C₁₂H₂₀N₂O [P2₁, monoclinic] / r²SCAN+rVV10 / per-atom electron population of the occupied N(2p) states: 3.7 / band center ε_2p − E_VBM of occupied N states: -5.05 eV
GaO₃PSe [P1, triclinic] / r2SCAN / per-atom electron population of the occupied Ga(4s) states: 0.7 / band center ε_4s − E_VBM of occupied Ga states: -7.39 eV / per-atom electron population of the occupied Ga(4p) states: 0.9 / band center ε_4p − E_VBM of occupied Ga states: -4.86 eV / per-atom electron population of the occupied P(3p) states: 1.2 / band center ε_3p − E_VBM of occupied P states: -5.88 eV
La4SnTe3 [I4/mmm] / r²SCAN+rVV10 / per-atom electron population of the occupied Sn(5p) states: 3.0 / centre of gravity of the occupied Sn 5p states with respect to the Fermi energy: -1.54 eV / per-atom electron population of the occupied Te(5s) states: 1.6 / centre of gravity of the occupied Te 5s states with respect to the Fermi energy: -12.12 eV / per-atom electron population of the occupied Te(5p) states: 4.4 / centre of gravity of the occupied Te 5p states with respect to the Fermi energy: -3.86 eV
As₂HfSi₂Ti [P4mm, tetragonal] / r2SCAN / per-atom electron population of the occupied Hf(5d) states: 3.2 / centre of gravity of the occupied Hf 5d states with respect to the Fermi energy: -2.70 eV / per-atom electron population of the occupied Ti(3d) states: 3.0 / centre of gravity of the occupied Ti 3d states with respect to the Fermi energy: -1.84 eV / per-atom electron population of the occupied Si(3p) states: 2.9 / per-atom electron population of the occupied As(4s) states: 1.6